Crystal	Space group	Case	Method	Remark	Substitution energy [eV]
Be2Ge2PAs3	C2	B substituting for Ge, 1 in 8	BLYP	doubtful: it includes the strain energy of another functional's geometry	0.99
ordered AlAs0.5Sb0.5	No. 166	tellurium substituting for antimony (TeSb), 1 in 13	PET-MAD-S 1.6 (machine-learned potential)	-	-0.82
SrZrCu10	No. 47	palladium substituting for copper (PdCu) (site 2 of 5), 1 in 20	optB88-vdW	doubtful: it includes the strain energy of another functional's geometry	-0.89
Ga3AlPAs3	No. 25	silicon substituting for aluminum (SiAl), 1 in 4	PET-MAD-S 1.6 (machine-learned potential)	-	1.25
D022 NbPd3	-	aluminum substituting for palladium (AlPd) (site 2 of 2), 1 in 27	r2SCAN	-	-0.18
tantalum arsenide	No. 109	indium substituting for tantalum (InTa), 1 in 18	MS0	doubtful: it includes the strain energy of another functional's geometry	3.44
In3Se4	No. 166	strontium substituting for indium (SrIn) (3-fold site), 1 in 12	optB88-vdW	doubtful	-2.68
LaRh2GaGe	No. 107	indium substituting for gallium (InGa), 1 in 5	HSE06	-	0.98
SrAg2S2	P-3m1	Pb substituting for Sr, 1 in 9	r2SCAN+SOC	-	3.96
Fe4PtPd	F-43m	Cr substituting for Fe, 1 in 16	PBEsol	doubtful	0.06
SrMgGe	Pnma	Sb substituting for Ge, 1 in 8	LDA	doubtful: it includes the strain energy of another functional's geometry	-0.35
Sr6TiO8	No. 225	potassium substituting for strontium (KSr), 1 in 12	MACE-MPA-0 (machine-learned potential)	-	3.07
cubic perovskite cesium strontium fluoride	-	barium substituting for strontium (BaSr), 1 in 8	LDA	doubtful: it includes the strain energy of another functional's geometry	0.95
Bi2Se3O10	C2/c	Cd substituting for Bi, 1 in 4	HSE06	-	2.04
ZrSeTe	-	bismuth substituting for selenium (BiSe) in a sheet, 1 in 12	PBEsol	doubtful	2.46
CrTi2MoN4	No. 156	iron substituting for chromium (FeCr), 1 in 4	PET-OMat-S (machine-learned potential)	-	1.80
MgCd6Te7	No. 8	antimony substituting for cadmium (SbCd) (site 3 of 3), 1 in 12	vdW-DF2	doubtful: it includes the strain energy of another functional's geometry	2.00
MgTl2MnF6	No. 225	sulfur substituting for fluorine (SF), 1 in 18	PBEsol	doubtful	3.99
Al7P3As4	No. 1	sulfur substituting for arsenic (SAs) (site 4 of 4), 1 in 8	HSE06	-	0.47
ordered Sc0.75In0.25N	No. 59	manganese substituting for scandium (MnSc) (site 2 of 3), 1 in 12	PBEsol	doubtful	4.15
AgAlO2	Pna21	Pb substituting for Ag, 1 in 8	LDA	doubtful: it includes the strain energy of another functional's geometry	-0.51
Sc3Rh4Zn	No. 166	hafnium substituting for scandium (HfSc) (14-fold site), 1 in 12	PBEsol	-	-0.12
stannite copper cadmium germanium selenide	No. 121	antimony substituting for germanium (SbGe), 1 in 4	PBEsol	-	1.00
Th3P4-type Pa3As4	-	germanium substituting for arsenic (GeAs), 1 in 16	r2SCAN	-	1.14